When Cm6ReO12 [#148] is calculated with r²SCAN shifted to the HSE06 gap, the refractive index at 589 nm (across c) is 2.39 and the refractive index at 589 nm (along c) is 2.36.

When Zn4Zr3Hf [#123] is calculated with r2SCAN meta-GGA, the mean interband ε2 from 800 to 2500 nm is 32.

When AcRb2F6 [#71] is calculated with r2SCAN meta-GGA, the electrons per atom (filled shells, F 2p) is 5.6 and the band centre from the Fermi level (filled shells, F 2p) is -0.98 eV.

We ran r²SCAN+rVV10 on CeNa2I6 [#148] and found that its hole mass (in the ab plane) is 3.7 m_e and its hole mass (along c) is 1.4 m_e.